DFT results

* zinc(II) selenide (space group F-43m), 1/2⟨110⟩{001} edge dislocation, Burgers vector 1/2⟨110⟩, line along ⟨110⟩, glide plane (001), lowest core structure found, dipole array with cores 19 Å apart: r²SCAN (remark: not checked against measurements; the crystal between the cell's cores is strongly sheared) shortest Zn-Se bond (at the Se core) 2.33 Å, longest Zn-Se bond (at the Se core) 2.67 Å, Se-Se bond length (at the Se core) 2.47 Å